Calculated properties

With r²SCAN (VASP), we obtain for Se on N's site at the intrinsic stacking fault on (111) in AlN in F-43m (charge +1, relative to its site in the bulk on the polar fault's lower-energy side) (remark: not checked against measurements; uncertain by about 0.02 eV from the potential step across the fault) a segregation energy E_seg (negative if favourable) in locally hexagonal stacking, 0.3 Å from the fault centre on the anion-face side of 0.548 eV, a segregation energy in a hexagonally stacked layer 2.2 Å from the fault centre towards the cation face of 0.137 eV, a site energy at 2.8 Å from the fault center toward the anion face (cubic stacking) of 0.553 eV, a site energy ΔE in a cubic stacking environment, 4.7 Å from the centre of the planar defect towards the cation-terminated face of -0.123 eV and a site energy ΔE in a cubic stacking environment, 12.3 Å from the centre of the planar defect towards the cation-terminated face of 0.005 eV.
With HSE06 on r²SCAN geometries (VASP), we obtain for In on Ge's site at the intrinsic stacking fault on (111) in Ge in Fd-3m (charge 0, with its carrier, as in a heavily doped crystal, relative to its site in the bulk) (remark: not checked against measurements; the cell has little or no gap) a site energy ΔE in a hexagonal (ABA) stacking environment, 0.4 Å from the central plane of the planar defect of -0.106 eV and a site energy ΔE in a hexagonal (ABA) stacking environment, 2.9 Å from the central plane of the planar defect of -0.076 eV.